DFT results

PBE+D3(BJ) gives Fe_Mo in WMoS4 in P-3m1, No. 164 (site fraction 1/8) a calculated ε(lowest unoccupied) − ε(highest occupied) of 0.000 eV.

GFN1-xTB (tight binding) predicts that neutral v_W (site 2 of 4) in W4S3Se5 in Pm, No. 6 (cell size N_atoms = 24) has a calculated ε(lowest unoccupied) − ε(highest occupied) of 0.000 eV.

hybrid DFT (HSE06) gives a free-standing 2D crystal of TiSSe (remark: doubtful: the step to a band edge, which was taken from another method's bands, may not hold here) a calculated ε(lowest unoccupied) − ε(highest occupied) of 0.000 eV.

DFT (PBEsol) gives S_N (site 4 of 4) in YSc5N6 in P2/m, No. 10 (site fraction 1/12) a calculated ε(lowest unoccupied) − ε(highest occupied) of 0.000 eV.

DFT (PBE) gives In3GaAs4 in R3m, No. 160 a calculated ε(lowest unoccupied) − ε(highest occupied) of 0.000 eV.

PBE0 gives N_O (next to 2 Nb) in K2SbNbO6 in Amm2, No. 38 (doped with 16.7% nitrogen) (remark: doubtful: the k-mesh, or the interpolation on it, may be too coarse) a calculated ε(lowest unoccupied) − ε(highest occupied) of 0.000 eV.

rev-vdW-DF2 predicts that Zn3In2S6 in P3m1, No. 156 has a calculated ε(lowest unoccupied) − ε(highest occupied) of 0.000 eV.

DFT (PBE) predicts that Ga_Pb in PbSnSTe in R3m, No. 160 (doped with 25% gallium) has a calculated ε(lowest unoccupied) − ε(highest occupied) of 0.000 eV.

PBE+D3(BJ) gives As substituting for S in In2Ga2SSe3 in P3m1 (1 in 4) (remark: doubtful: the moment doesn't fit the electron count, so bands are partly filled on this k-mesh) a calculated ε(lowest unoccupied) − ε(highest occupied) of 0.000 eV.

DFT (PBEsol) gives Ge_Sn in cubic K2Sn2O3 (site fraction 1/8) a calculated ε(lowest unoccupied) − ε(highest occupied) of 1.023 eV.

r²SCAN+D4 predicts that Cd_In (site 3 of 6) in In6As5Sb in Pm, No. 6 (doped with 16.7% cadmium) has a calculated ε(lowest unoccupied) − ε(highest occupied) of 0.000 eV.

vdW-DF-cx gives neutral Cd_i in cadmium diarsenide in I4122, No. 98 (cell size N_atoms = 24) a calculated ε(lowest unoccupied) − ε(highest occupied) of 0.000 eV.

DFT (PBE) predicts that La4BiSb3 in Pm-3m has a calculated ε(lowest unoccupied) − ε(highest occupied) of 0.000 eV.

DFT (PBEsol) gives Cr_W (site 2 of 2) in W2Mo2S3Se5 in P3m1, No. 156 (doped with 25% chromium) (remark: doubtful) a calculated ε(lowest unoccupied) − ε(highest occupied) of 0.000 eV.

DFT (PBEsol) predicts that GeSi3 in Pmm2, No. 25 (+1% biaxial strain in the (100) plane ({110} of the parent cubic lattice)) has a calculated ε(lowest unoccupied) − ε(highest occupied) of 0.188 eV.

DFT (PBE) gives N_Se (site 2 of 2) in WMo3S6Se2 in P3m1, No. 156 (doped with 25% nitrogen) a calculated ε(lowest unoccupied) − ε(highest occupied) of 0.000 eV.

revPBE predicts that As_Si (site 2 of 2) in R8 elemental silicon in R-3, No. 148 (site fraction 1/32) has a calculated ε(lowest unoccupied) − ε(highest occupied) of 0.000 eV.

DFT (PBE) predicts that neutral Nb_Y in yttrium orthoniobate in P21, No. 4 (cell size N_atoms = 24) has a calculated ε(lowest unoccupied) − ε(highest occupied) of 0.000 eV.

DFT-LDA predicts that Bi_Te (next to 6 Ge) in Ge2As2Te5 in P-3m1, No. 164 (doped with 5% bismuth) has a calculated ε(lowest unoccupied) − ε(highest occupied) of 0.000 eV.

DFT-LDA predicts that CuAu-I ordered InGaAs2 in P-4m2, No. 115 has a calculated ε(lowest unoccupied) − ε(highest occupied) of 0.000 eV.

DFT (PBE) gives Bi_As (next to 3 Ga and 1 In) in InGa4P2As3 in R3m, No. 160 (doped with 16.7% bismuth) a calculated ε(lowest unoccupied) − ε(highest occupied) of 0.000 eV.

DFT-LDA predicts that neutral Al_As (3-fold site) in AlB3P2As2 in R3m, No. 160 (cell size N_atoms = 32) has a calculated ε(lowest unoccupied) − ε(highest occupied) of 0.000 eV and a calculated largest eigenvalue gap in the neighborhood of the Fermi level of 0.209 eV.

DFT (PBEsol) gives a neutral Se-on-S antisite in HgZnSSe in P3m1 (36-atom cell) a calculated ε(lowest unoccupied) − ε(highest occupied) of 0.000 eV and a calculated largest eigenvalue gap in the neighborhood of the Fermi level of 0.327 eV.

DFT (r2SCAN) gives a neutral As interstitial in In5P2AsSb2 in P1 (30-atom cell) a calculated ε(lowest unoccupied) − ε(highest occupied) of 0.000 eV.